Simulation summary

Within transition-state theory on HSE06-D3(BJ)//r2SCAN+rVV10, the reaction NH3(g) + CH3* → NH2* + CH4(g) (exchange with a surface group; the molecule's H atom bonds to the surface group's C atom, and the rest of the molecule stays on the surface) at a surface Ga atom on otherwise H-covered GaN(0001), with one Al atom in the nearest like top site that isn't bonded to the site (H on three top atoms in four, a neighbouring Ga bears H, 1.05 nm² cell) (remark: not checked against measurements) is found to have a log10 of the rate of crossing the barrier in s⁻¹ (from the gas at 1 Torr, per free site, 700 °C) of 3.9, a log10 of the rate of crossing the barrier in s⁻¹ (from the gas at 1 Torr, per free site, 900 °C) of 3.6, a log10 of the rate of crossing the barrier in s⁻¹ (from the gas at 1 Torr, per free site, 1100 °C) of 3.5, a log10 of the rate constant of crossing the barrier in s⁻¹ (from the adsorbed state, 700 °C) of 5.4, a log10 of the rate constant of crossing the barrier in s⁻¹ (from the adsorbed state, 900 °C) of 6.7 and a log10 of the rate constant of crossing the barrier in s⁻¹ (from the adsorbed state, 1100 °C) of 7.6. A Cl atom (bonded to 3 Cu of the surface) of the adsorbed product of the step MoOCl4 → MoOCl3* + Cl* on bare Cu(111) (coverage 1.14 per nm²) was studied in PBEsol ΔSCF on r2SCAN+rVV10 geometries (remark: its lab check passed, but had no case like this; may be in another magnetic state; the product may have lower forms), where its core-level Cl 2p3/2 binding energy (from the Fermi level, calibrated to one measured line) equals 198.32 eV. surface decomposition of CH$_{3}$NCH$_{2}$* to CH$_{3}$NCH* + H* on the Si termination of TaSi$_{2}$(10-12) was studied in r2SCAN+rVV10//rev-vdW-DF2 (remark: not checked against measurements), where its reaction energy (each species adsorbed separately) equals 0.00 eV. Within PBEsol ΔSCF on r2SCAN+rVV10 geometries, a surface Hf atom (bonded to 6 O, and to Cl of the adsorbate; 1.6 Å below the adsorbate-free surface's top heavy atom) beside the adsorbed product of the step O-H* + HfCp2Cl2 → O-Hf(C5H5)2Cl* + HCl on (-111)-oriented monoclinic HfO$_{2}$ after surface hydroxylation (2.3 × 10¹⁴ terminal and 2.3 × 10¹⁴ bridging OH groups/cm²) (0.76 nm⁻² coverage) (remark: its lab check passed, but had no case like this; the product may have lower forms; less sure for a transition metal in a compound) is found to have a core-level Hf 4f7/2 binding-energy shift (relative to the substrate's own line) of 0.23 eV. an interstitial Li solute atom in hydrogenated amorphous silicon carbonitride SiCN:H (21% H) (lowest-energy site per supercell, averaged over supercells) was studied in r2SCAN (remark: not checked against measurements; the glass is a bond-switching model; the guest binds to a flaw of the glass in some cells; charge or spin leaves the guest in some cells), where its transition level above valence band (+1/0) equals 1.54 eV. Within DD-PBE0 on HSE06 geometries, the complex formed by a fluorine interstitial defect and the vacancy in germanium-I (at the measured lattice, charge -2, spin 1/2, about C1 symmetry, nucleus: Ge with 3 Ge at 2.46 to 2.52 Å and 1 F at 2.60 Å, with the most spin) (remark: probably depends on the cell's size; sensitive to the k-mesh) is found to have a net spin on the atom (in its Voronoi cell) of 0.177 electrons. Within rev-vdW-DF2, the reaction SiCl2I2* → SiClI2* + Cl* on Si-terminated tetragonal MoSi2(112) (remark: this method missed its lab check; an adsorbate has partly split; the path may rise further; the barrier may be far too high, as the path may not begin at the reactant's lowest pose; only an estimate, as no saddle converged) is found to have an activation barrier from the adsorbed reactant of 0.45 eV. Within r2SCAN+rVV10, the exposed (010) plane of monoclinic Hf$_{0.5}$Zr$_{0.5}$O$_{2}$ (P21/c) (with water at a chemical potential of -1.5 eV from a free molecule's energy at 0 K, lowest termination found) (remark: not checked against measurements) is found to have a water coverage of 7.5 H2O per nm².